At the DFT-r2SCAN level, Zn2Ba6P (P21/c) shows a states at the Fermi level of 0.69 per eV per atom.
At the r²SCAN+U level, Cu3MgFe4O12 (Im-3) shows a states at the Fermi level of 0.087 per eV per atom.
At the DFT-r2SCAN level, Zr3GeAs2 (Immm) shows a states at the Fermi level of 0.46 per eV per atom.
According to r²SCAN+rVV10, Ni2Ca3Sr (C2/m) has a states at the Fermi level of 0.63 per eV per atom.
At the DFT-r2SCAN level, Zn2Au6Cu3 (P-1) shows a states at the Fermi level of 0.27 per eV per atom.
At the DFT-r2SCAN level, Al4Ru3Mn (I4/mmm) shows a states at the Fermi level of 0.28 per eV per atom.
According to DFT-r2SCAN, Pt5TiSb (P4/mmm) has a states at the Fermi level of 0.73 per eV per atom.
According to DFT-r2SCAN, Ru2Ba2Ge2N (C2/m) has a states at the Fermi level of 0.39 per eV per atom.